Simulation summary

Calculations on the (001) surface of Sc10Se19 [P42/n] with the study of adsorption in HSE06 (starting from r²SCAN+rVV10's structures) yield an adsorption energy of S by HSE06 of -0.42 eV.

With the study of adsorption in HSE06 (starting from r²SCAN's structures), we obtain for the (10-11) AlRh₄Si₃ surface [#146] (remark: on one of two sides that nearly tie) an adsorption energy of S by HSE06 of -0.937 eV and an adsorption energy of H less that of S by HSE06 of 0.83 eV.

With the study of adsorption in HSE06 (starting from r²SCAN's structures), we obtain for the (0 0 1) GaCuNb surface [#38] (remark: on one of two sides that nearly tie) an adsorption energy of S by HSE06 of -2.513 eV.